Simulation summary

decomposition of adsorbed RuCl2(CO)3 to adsorbed RuCl2(CO)2 and adsorbed CO on Ru(0001) with 13.8 preadsorbed Al atoms per nm², 1.02 nm² cell | RPBE//rev-vdW-DF2 (remark: an adsorbed state may be short-lived; it may split as it lands; the surface itself rearranges; only an estimate, as no saddle converged) | E_TS − E_IS, with the adsorbed reactant as initial state 1.07 eV
reaction Co(iPr-amd)2* → Co(iPr-amd)* + iPr-amd* on Si-terminated CoSi2(111) precovered with 4.0 I per nm², 1.49 nm² cell, iPr-amd: N,N'-diisopropylacetamidinate | RPBE//rev-vdW-DF2 (remark: a lower path may have been missed; may be bound too weakly, as this method favours another spin; the reactant is unbound in this method, so this means little) | E_TS − E_IS, with the adsorbed reactant as initial state 3.01 eV
reaction Al(CH3)2(Cp)* → Al(CH3)(Cp)* + CH3* on Al/Cu-terminated θ-CuAl2(101) | RPBE//rev-vdW-DF2 | E_TS − E_IS, with the adsorbed reactant as initial state 0.29 eV | apparent activation energy relative to the gas-phase reactant 0.25 eV
dissociation of adsorbed (CH3)3CNH2 into adsorbed (CH3)3CNH and H on (CH3)3CN-precovered Mo(110) (2.9 (CH3)3CN per nm²), 1.75 nm² cell | RPBE//rev-vdW-DF2 (remark: the reactant is unbound in this method, so this means little) | E_TS − E_IS, with the adsorbed reactant as initial state 1.04 eV
AlI4* → AlI3* + I* step on a η2-CuAl(001) slab with Al/Cu termination, Miller indices referred to axes b < c < a | optB88-vdW//rev-vdW-DF2 (remark: the same calculation in rev-vdW-DF2 missed its lab check) | E_TS − E_IS, with the adsorbed reactant as initial state 0.03 eV
reaction Ti(CH3)Cp2* → TiCp2* + CH3* on Si/Ti-terminated C54-TiSi2(131) (axes a < b < c) | r2SCAN+rVV10//rev-vdW-DF2 (remark: the same calculation in rev-vdW-DF2 missed its lab check; an adsorbate's ring lies on the surface, and has nearly left its metal) | E_TS − E_IS, with the adsorbed reactant as initial state 0.60 eV
the reaction Al(C2H5)3* → Al(C2H5)2* + C2H5* on Al-terminated γ-TiAl(110) precovered with 8.8 CH3 per nm², 1.37 nm² cell | optB88-vdW//rev-vdW-DF2 (remark: the same calculation in rev-vdW-DF2 missed its lab check on clean surfaces' barriers; the surface itself rearranges; the layer has a lower arrangement that the search missed; the search may have missed a lower arrangement of the layer; may include a further rebuilding of the surface; the layer is metastable) | E_TS − E_IS, with the adsorbed reactant as initial state 1.65 eV
reaction Ir(MeCp)(cod)* → Ir(cyclo[CCH2CH2CHCHCH2CH2CH])(MeCp)* + H* on Ir(211) precovered with 5.5 H per nm², 1.82 nm² cell, cod: 1,5-cyclooctadiene | r2SCAN+rVV10//rev-vdW-DF2 (remark: the same calculation in rev-vdW-DF2 missed its lab check on clean surfaces' barriers; an adsorbate's ring lies on the surface, and has nearly left its metal; the barrier may be far too high, as the path may not begin at the reactant's lowest pose) | E_TS − E_IS, with the adsorbed reactant as initial state 0.51 eV
reaction Hf(HCl)Cp2NCl* → HfCp2NCl* + HCl* on Hf/N-terminated HfN(100) | optB88-vdW//rev-vdW-DF2 (remark: the same calculation in rev-vdW-DF2 missed its lab check; a reactant or product has no intact minimum) | E_TS − E_IS, with the adsorbed reactant as initial state 0.00 eV
C2* decomposition to 2 C* over RuAl(110) with mixed Al–Ru termination | RPBE//rev-vdW-DF2 | E_TS − E_IS, with the adsorbed reactant as initial state 1.32 eV
the reaction Si2H6* → 2 SiH3* on Si-terminated Mo3Si(110) precovered with 8.9 Si per nm², 1.35 nm² cell | optB88-vdW//rev-vdW-DF2 (remark: the same calculation in rev-vdW-DF2 missed its lab check on clean surfaces' barriers) | E_TS − E_IS, with the adsorbed reactant as initial state 0.90 eV | reverse barrier referenced to the products adsorbed separately 1.96 eV | apparent activation energy relative to the gas-phase reactant 0.34 eV
reaction Co(iPr-amd)2* → Co(CH3CH(CH3)NC(CH3)NC(CH3)CH3)(iPr-amd)* + H* on Co/Si-terminated CoSi(100) precovered with 1.9 N(CH3)2 per nm², 1.56 nm² cell, iPr-amd: N,N'-diisopropylacetamidinate | optB88-vdW//rev-vdW-DF2 (remark: the same calculation in rev-vdW-DF2 missed its lab check on clean surfaces' barriers; close to its periodic image, so may depend on the cell's size; the barrier may be far too high, as the path may not begin at the reactant's lowest pose) | E_TS − E_IS, with the adsorbed reactant as initial state 2.15 eV